Crystal  Symmetry  System  Functional  Remark  Result
Pb3SeTe2  P4/nmm  -  DFT-HSE06  -  unit-cell parameter a 4.539 angstrom; lattice constant c 19.18 angstrom; theoretical density 8.031 g cm⁻³; mean distance to the closest neighbouring atom 3.134 angstrom; minimum nearest-neighbour distance 3.044 angstrom
Lu2Cr2CSi2  Fmmm  -  DFT-HSE06  -  cell volume per atom 15.3 Å^3/atom
Na3Ca2TaO6  Fddd, #70  Cl on the O site (Cl_O) (site 1 of 2), 1/12 substitution  r²SCAN+rVV10  -  total spin moment m_s of the cell 1 μ_B
SrPd2Sb(100) surface  Pnma, #62  slab thickness = 11.6 Å  DFT-r2SCAN  -  mean distance to the closest neighbouring atom 2.760 angstrom; z_max − z_min of the slab's atomic positions 10.08 angstrom; minimum nearest-neighbour distance 2.634 angstrom
CuAgAl12  C2/m, #12  -  GAM  -  calculated energy gap 0.00 eV
Mg2PbMnO6  R3  -  DFT-r2SCAN  -  magnetization M 0.30 Bohr magnetons per atom
Ca2Au4Zn3Sn  P-4m2  neutral Ca-on-Zn antisite (5-fold site), 30-atom cell  DFT-PBEsol  -  density of states N(E) averaged over approximately E_F ± 0.4 eV 0.397 states/eV per atom
vanadium diselenide  Cmce, #64  2D form, layer count 4  r²SCAN+D3(BJ)  -  IP 5.56 eV
Ir2In5  -  slab model of the (001) surface, thickness ≈ 11 Å, La substituted for the outermost In  DFT-HSE06  -  calculated energy gap 0.00 eV
Bi2Sb2Ga2Te9  C2/m, #12  2D form, thickness 1 layer  r²SCAN+rVV10  -  cleavage energy 0.30 J m-2
MgV2Ga4  I4/mmm, #139  neutral vacant Ga site (Va_Ga), 28-atom cell, chemical potentials of the pure elements  vdW-DF  doubtful: it includes the strain energy of another functional's geometry  defect formation enthalpy ΔH_f 0.36 eV
Cs3PSeS2  Cm, #8  -  DFT-r2SCAN  -  formation energy referenced to the R3m phases of Cs3PS3 and Cs3PSe3 1.526 meV/atom